Computed values

Within rev-vdW-DF2, the band of the Si-O stretch of OH bonded to Si (the higher in wavenumber of 2 such; 3 modes per cell) at the reacting site before the step O-H* + HfCl4 → O-HfCl3* + HCl on α-quartz SiO₂(101̄0) covered with vicinal silanols at a density of 7.6 nm⁻² (in-plane cell area of 1.3 nm²) is found to have a mean length of the stretching bonds of 1.630 Å.